According to DD-PBE0 on HSE06 geometries, Be at a substitutional site next to Al at a substitutional site (Be_{C}–Al_{C}) in diamond (C) (charge +1, spin 1, about C3v symmetry, nucleus: C with 3 C at 1.50 to 1.52 Å and 1 Al at 1.96 Å, with the most spin, mean of 3 alike) has an isotropic ¹³C hyperfine coupling constant of 32.3 MHz, an anisotropic ¹³C HFC A_aniso (A∥ = A_iso + 2A_aniso) of 18.0 MHz and an atomic spin population (Voronoi partitioning) of 0.308 electrons.
At the PBEsol on HSE06 geometries level, C on Si's site next to N on C's site in 3C-SiC [F-43m] (3C polytype, charge 0, spin 1/2, about C3v symmetry, nucleus: C with 1 C at 1.56 Å and 3 Si at 1.91 to 1.94 Å, 1.56 Å from the atom with the most spin, mean of 3 alike) shows an isotropic ¹³C hyperfine coupling constant of -3.27 MHz, an anisotropic ¹³C HFC A_aniso (A∥ = A_iso + 2A_aniso) of 1.15 MHz and an atomic spin population (Voronoi partitioning) of 0.016 electrons.